{"compound": "Ag4Hg3Sn2Se9", "space_group": "P1", "method": "r2SCAN+rVV10", "mean atomic volume [Å³/atom]": 26.9}
{"compound": "Tl2SiTe3", "space_group": "P-1", "method": "r2SCAN+rVV10", "mean atomic volume [Å³/atom]": 33.9}